Computed values

We ran r2SCAN on Heusler Rh2ZrSn in Fm-3m and found that its E_f is -0.80 eV atom⁻¹.
When tetragonal Cl2F2Pb in I4/mmm, tetragonal is calculated with r²SCAN+rVV10, the E_f is -1.52 eV atom⁻¹.
We ran r2SCAN on rhombohedral Cu4KSn2 in R-3m, rhombohedral and found that its E_f is -0.06 eV atom⁻¹.
We ran LDA on zircon-type HfO4Si and found that its E_f is -3.55 eV atom⁻¹. Experimentally, it has a formation enthalpy of -2050.6 kJ/mol (hafnon (zircon structure), 298 K, drop solution calorimetry).
When tetragonal BiLiRh in P4/nmm, tetragonal is calculated with r²SCAN+rVV10, the E_f is -0.40 eV atom⁻¹.
When RbI7 in P21/c (no spin) is calculated with r²SCAN+rVV10, the E_f is -0.41 eV atom⁻¹.
When rhombohedral Mg3O6Te in R3, rhombohedral is calculated with r2SCAN, the E_f is -2.33 eV atom⁻¹.
When ilmenite AgSbO3 in R-3 is calculated with r2SCAN, the E_f is -1.13 eV atom⁻¹.
We ran r2SCAN on cubic InMgPt in F-43m, cubic and found that its E_f is -0.69 eV atom⁻¹.
When monoclinic Cl4O2Tl2Zn in C2/m, monoclinic is calculated with r²SCAN+rVV10, the E_f is -1.08 eV atom⁻¹.
We ran r²SCAN+D4 on PbFCl-type BiBrO and found that its E_f is -1.28 eV atom⁻¹. In the lab, it shows a formation enthalpy of -1.03 eV/atom.
When orthorhombic AlBa2Po5Y in Cmc21, orthorhombic is calculated with r²SCAN+rVV10, the E_f is -1.32 eV atom⁻¹.